Calculated properties

We ran r2SCAN on Cr3Te2Se2 [C2/m] and found that its average nearest-neighbor distance at the 6-coordinate Cr site is 2.690 Å.
When orthorhombic PtTi2SiGe [Immm, no. 71] is calculated with r²SCAN+SOC (remark: doubtful: it includes the strain energy of another functional's geometry), the E_form is -0.82 eV per atom.
In experiments on unstrained Cr2B (Fe2B type, I4/mcm), a = 5.18, c = 4.31 Å. In experiments on unstrained Cr2B (tetragonal, I4/mcm), the density is 6.53 g/cm³. We ran r2SCAN on tetragonal dichromium boride [I4/mcm, no. 140] (-1% uniaxial deformation along [001]) and found that its a is 5.121 Å, its unit-cell edge length c is 4.195 Å, its ρ_calc is 6.932 g/cm^3, its mean distance to the closest neighbouring atom is 2.152 Å, its smallest first-neighbour distance of boron is 2.098 Å and its distance from B to its farthest first-shell neighbor is 2.180 Å.
When tetragonal Sr-Ni-Zn-Ga compound Sr2Ni3ZnGa4 [P-4m2, no. 115] is calculated with PET-OMat-S (machine-learned potential), the E_form is -0.36 eV per atom.